Simulation summary

Compound; Symmetry; System; Functional; Remark; Result
YIrSi₃; I4mm, no. 107; DFT-r2SCAN optimised crystal structure; r2SCAN + Boltzmann transport with a constant mean free path; "this method missed its lab check; the bands' parts of the mean Hall coefficient nearly cancel, so unequal scattering could change even its sign"; "effective carrier density derived from the magnitude of the averaged Hall coefficient at 295 K 5.21 ×10²² cm⁻³; ratio of Hall mobility to mean free path (in nm) at 295 K 0.596 cm2/V·s"
the gas-phase protolysis Rh(cod)Cp + CH3OH → Rh(CH3O)(cod) + CpH; -; cod: 1,5-cyclooctadiene; ωB97X-D3(BJ); -; "entropy change from separated reactants to the transition state on the singlet potential energy surface at 298 K and 1 bar -174.7 J/(mol K); ΔE_ZPE (singlet TS minus separated reactants) -7.0 kJ mol⁻¹"
bare W(110) surface; -; "Si atom (in SiH; bonded to H, and to 3 W of the surface) of reacted SiH4 (split into SiH3 (on W) and H (on W)), coverage = 0.88/nm2"; r2SCAN ΔSCF on r2SCAN+rVV10 geometries; "not checked against measurements; other products may be lower"; "ΔBE(Si 2p3/2) vs. Si bonded to 4 H in gas-phase SiH₄, after adding the work function Φ of the adsorbate-free surface -2.46 eV; initial-state component of the Si 2p3/2 XPS chemical shift with respect to Si coordinated by 4 H in gaseous SiH₄, after addition of the adsorbate-free substrate's work function 1.31 eV; Si 2p3/2 binding-energy shift due to final-state effects, relative to silicon bonded to 4 hydrogen atoms in gaseous SiH₄, after adding the work function of the surface without adsorbates -3.77 eV"
gas-phase ion-pair formation e⁻ + Y(MeCp)3 → Y(MeCp)2⁺ + MeCp⁻ + e⁻; -; -; PBE0-D3(BJ)//ωB97X-D3(BJ); not checked against measurements; 0 K thermochemical threshold energy 6.91 eV
the reaction Mo(C6H6)(CO)* → Mo(CO)* + C6H6* on Mo(110) precovered with 8.0 O per nm²; -; 1.12 nm² cell; r2SCAN+rVV10//rev-vdW-DF2; "the same calculation in rev-vdW-DF2 missed its lab check on clean surfaces' barriers; the layer rearranges into a higher form than its reference, and a lower one may exist; the barrier may be too high, as the path starts above the reactants' lowest state; only an estimate, as no saddle converged"; "barrier height from the adsorbed reactant to the transition state 2.20 eV; reverse reaction barrier with respect to separately adsorbed products 1.62 eV"
gas-phase dissociative ionization e⁻ + GaF3(NCMe) → GaF2(NCMe) + F⁺ + 2 e⁻; -; NCMe: acetonitrile; ωB97M-V//ωB97X-D3(BJ); not checked against measurements; 0 K thermochemical threshold energy 23.02 eV
bixbyite In₂O₃; -; substitutional potassium on the indium site, indium site of S₆ point symmetry, charge q = -2, scattering from mobile carriers omitted; PBEsol (partly with r2SCAN force constants) + T-matrix and Boltzmann transport; "the same calculation in r2SCAN missed its lab check on dopants that give free carriers; the defect's scattering is probably a little low; rough, as an atom is too loosely held to be harmonic"; "lattice thermal conductivity at 300 K for a defect concentration of 1 × 10¹⁷ cm⁻³ 12.8 W/(m K); lattice thermal conductivity (LTC) with 1 × 10^18 defects/cm^3 at T = 300 K 12.8 W/(m K); phononic thermal conductivity at 300 K with 1 × 10¹⁹ defects per cubic centimetre 12.6 W/(m K); κ_L at 300 K with 1 × 10²⁰ defects/cm³ 11.3 W/(m K); phonon heat conductivity for 1 × 10²¹ defects per cubic centimeter at 300 K 7.29 W/(m K)"
α-GaN; -; magnesium–vacancy complex (Mg_Ga–V_Ga), charge -1, spin 3/2, about C1 symmetry, nucleus: Ga with 4 N at 1.89 to 1.96 Å, 1.89 Å from the atom with the most spin; r2SCAN on HSE06 geometries; "the isotropic part lacks core polarization; in a test radical the isotropic part was over 25% off the all-electron value"; "⁶⁹Ga isotropic hyperfine coupling -37.9 MHz; axial hyperfine coupling constant b of ⁶⁹Ga (with A∥ = a + 2b) 0.68 MHz"
amorphous In-Ga-Zn oxide (In:Ga:Zn = 2:1:3); -; "O atom (bonded to 1 In and 3 Zn; 3.70 Å from the defect) at interstitial H (charge -1; as a hydroxyl; nearest metals Zn at 2.4 Å, Ga at 2.5 Å, In at 2.7 Å, In at 2.7 Å and In at 2.7 Å)"; r²SCAN; "not checked against measurements; a learned potential made the glass; metals trap two of the electrons, and in HSE06 such forms are almost never as stable as charge +1; includes a lasting rearrangement of the glass; without the cell's charged background, about 0.2 eV higher per unit of positive charge; with the core hole its sign may differ"; "initial-state O 1s core-level shift (CLS) from the mean O binding energy in the defect-free film 0.43 eV; O 1s BE shift (initial state only, same atom, defective minus pristine) -0.06 eV"
5-cation-layer free-standing R3 HfO₂(111) slab; -; indexed on a 5.1 × 5.1 × 5.1 Å cell, at -1.5% biaxial strain, bare, faces named by its polarization as cut; r2SCAN+rVV10; "not checked against measurements; the film left that phase as it relaxed, and what it became depends on the search"; "average metal–oxygen bond distance for O bonded to 3 cations at the positively poled surface 2.19 Å; mean net Bader charge of O coordinated to 3 metal atoms at the positive polar face -1.34 e; average metal–oxygen bond distance for O bonded to 4 cations at the positively poled surface 2.18 Å; mean net Bader charge of O coordinated to 4 metal atoms at the positive polar face -1.34 e"
antipolar orthorhombic (Pbca) HfO2 with Ni on 9.38% of the cation sites and compensating vacancies on 4.69% of the O sites; -; stress-free, one quasi-random Hf29Ni3O61 cell; GGA-PBEsol; "not checked against measurements; a structure wasn't relaxed in its final electronic state; an electronic state is unsure"; "min(a_pc, b_pc, c_pc) 4.995 Å; intermediate axis length of the pseudocubic unit cell 5.064 Å; max(a_pc, b_pc, c_pc) 5.169 Å"
WSi₂; -; crystal surface cut parallel to the (4 3 3̄) plane, C11b structure, unreconstructed, vicinal to (110); LDA on rescaled PBEsol geometries; not checked against measurements; electron work function 4.5 eV
anatase TiO₂ co-doped with 1 Be substituting for Ti and 2 interstitial H per 8 formula units; -; lowest-energy configuration found, relaxed to zero stress, space group P1, parent anatase axes with a ≤ b, single domain at 0 K and constant strain; r2SCAN+rVV10 with PBEsol's Born charges and ε∞; this method missed its lab check; "differential permittivity along b averaged over fields from −1 to +1 MV/cm 44.9; field-induced polarization at 1 MV/cm along the b axis, for the stiffer field polarity 3.82 μC/cm2; energy stored per unit volume in a 1 MV/cm field along the stiffer of the ±b directions 1.90 J/cm³; P(1 MV/cm) − P(0) along the softer sense of b 3.95 μC/cm2; stored energy density at 1 MV/cm along the b axis for the softer field polarity 1.97 J/cm³"
gas-phase reaction between RhF₆ and SiH₃ yielding RhF₅ and SiH₃F by abstraction; -; -; PBE0-D3(BJ)//ωB97X-D3(BJ); the same calculation in ωB97M-V missed its lab check on transition metals' reaction enthalpies; H(products) − H(reactants) at 298 K -421.8 kJ mol⁻¹
gaseous Ta(NH2)4⁻; -; singlet, anion of: tetraamidotantalum; ωB97X-D3(BJ); the ion is at best metastable; "net atomic charge of tantalum in the Hirshfeld scheme 0.13 e; net charge of each amido ligand from Hirshfeld population analysis -0.28 e"
amorphous Al2O3 with 7.2 OH per nm²; -; "reaction MoF6 → MoF5* + F* at a full inhibitor layer of butylphosphonic acid (bound by BuPO3H2 + OH* → PC4H10O3* + H2O; 5.4 per nm²), less one molecule per cell,, 1.11 nm² cell"; rev-vdW-DF2//r2SCAN+rVV10; "not checked against measurements; one patch of a glass that a learned potential made; the reference layer relaxed to a lower form; the slab has a lower form"; energy change of reaction from isolated reactants to adsorbed products -0.88 eV